Computed values

According to DFT (r2SCAN), In(Si) in YRh4Si2 (P42/mnm, #136) (1/8 substitution) has a substitution energy of 2.2 eV.
According to DFT (PBEsol), Mn substituting for Mo in ScMoNi6 (Pmm2) (1 in 4) has a substitution energy of 0.4 eV.